Calculated properties

| Crystal | Symmetry | Case | Method | Result | lab value |
|---|---|---|---|---|---|
| calcium nitride | C2/m | - | GGA-PBEsol | heat of formation -0.84 eV atom⁻¹ | Ca3N2 (hexagonal): formation enthalpy -432 kJ/mol, or -0.895 eV/atom |
| RbSO₄F | P1̄ | point defect P_O (site 4 of 4), substitution level 1/16 | HSE | theoretical width of the largest electronic gap close to E_F 3.040 eV; theoretical E_gap (HOMO-LUMO) 3.040 eV; net magnetic moment of the simulation cell (spin only) 1 μ_B; largest atomic spin magnetic moment 0.205 μ_B | - |
| Y₃CuSnSeS₆ | P1 | near pair | GGA-PBEsol | pair interaction energy (negative = attractive) -0.174 eV | - |
| CsRbTlSb(100) surface | Imm2 | 4.6 Å thick layer | HSE | ionisation energy 2.20 eV | - |
| Sc₃PdNi₂(110) surface | P4/mmm | 8.9 Å thick layer | HSE | near-Fermi-level density of states (DOS, window half-width ≈ 0.2 eV) 0.450 states/eV per atom | - |
| Ti₂BN | Cmcm | neutral point defect B_N, 32-site supercell | r²SCAN | near-Fermi-level density of states (DOS, window half-width ≈ 0.4 eV) 0.331 states/eV per atom | - |
| Ca₆S₂OCl₆ | P3̄1m | - | HSE06+D3 | theoretical E_g 5.14 eV | - |
| 1T-niobium disulfide | - | - | optPBE-vdW | V/N 20.1 Å^3/atom | - |